Simulation summary

tetragonal HgInGa4Te8 [P-42m]
functional: HSE
density of states within about 0.4 eV of the Fermi level: 0.292 states/eV per atom

tetragonal Cu2PtNiAl4 [P4/mmm]
functional: GGA-PBEsol
density of states within about 0.4 eV of the Fermi level: 0.240 states/eV per atom

monoclinic ordered TiW0.5Mo0.5Se4 [Cm]
functional: r²SCAN
density of states within about 0.4 eV of the Fermi level: 0.519 states/eV per atom

orthorhombic Ni7AgIn4 [Imm2], external pressure of 10 GPa
functional: GGA-PBEsol
density of states within about 0.4 eV of the Fermi level: 0.637 states/eV per atom

BaPdAgBiSb [Pma2]
functional: GGA-PBEsol
density of states within about 0.4 eV of the Fermi level: 0.391 states/eV per atom

rhombohedral Pt6Ga8Si [R-3]
functional: GGA-PBEsol
density of states within about 0.4 eV of the Fermi level: 0.210 states/eV per atom

hexagonal Sc3Ti3FeBiSb [P-62c]
functional: r²SCAN
density of states within about 0.4 eV of the Fermi level: 0.702 states/eV per atom
spin polarisation near the Fermi level: 25.80 %
largest spin moment on one atom: 2.244 μB
energy relative to the P-6 order: 1.415 meV/atom

La2Pt8NiPd [P6/mmm]
functional: HISS
density of states within about 0.4 eV of the Fermi level: 0.510 states/eV per atom

HfTiZr2O2 [Cm]
functional: LDA
density of states within about 0.4 eV of the Fermi level: 0.405 states/eV per atom

tetragonal Ca3Mn2O7 [I4/mmm]
functional: GGA-PBEsol
remark: not the ground state
density of states within about 0.4 eV of the Fermi level: 0.340 states/eV per atom
spin polarisation near the Fermi level: 89.99 %
largest spin moment on one atom: 2.390 μB

monoclinic NpSi2 [C2/c], ε_biax = +3% in the (001) plane
functional: LDA
density of states within about 0.4 eV of the Fermi level: 2.007 states/eV per atom

cubic Ni4CuSe8 [F-43m]
functional: HSE
density of states within about 0.4 eV of the Fermi level: 0.398 states/eV per atom

triclinic C6H14AgN4O12 [P-1], (001) biaxial strain, ε∥ = +2%, ε⊥ = 0
functional: r²SCAN
remark: doubtful: the average over energy may be far from the value at the Fermi level itself, and can even change the other way
density of states within about 0.4 eV of the Fermi level: 0.086 states/eV per atom

orthorhombic Nb2WHfO8 [Cmmm], lattice fixed to that of Nb2WTiO8
functional: r²SCAN
density of states within about 0.4 eV of the Fermi level: 0.426 states/eV per atom

Si3C2Sn [P3m1], at 4 GPa
functional: r2SCAN+SOC
density of states within about 0.4 eV of the Fermi level: 0.112 states/eV per atom

trigonal WMo2VSe8 [P3m1]
functional: rVV10
density of states within about 0.4 eV of the Fermi level: 0.172 states/eV per atom
spin polarisation near the Fermi level: -24.11 %
shear modulus (Hill average): 29.17 GPa
Young's modulus (Hill average): 72.88 GPa
elastic constant C11: 156.9 GPa
elastic constant C12: 41.13 GPa